Computed values

Calculations on KRbPt2F12 (potassium rubidium platinum fluoride) [R-3m] with OFR2 yield a calculated electronic band gap of 0.00 eV.
With DD-RSH-CAM, we obtain for a neutral Cs vacancy in cesium metaphosphate (CsPO3) [Pnma] (simulation box of 40 atoms) a calculated maximum bandgap in the neighbourhood of the Fermi energy of 6.782 eV, a calculated electronic gap between occupied and empty levels of 1.383 eV, a net spin magnetic moment per cell of 1 μ_B and a maximum local spin moment of 0.428 μ_B.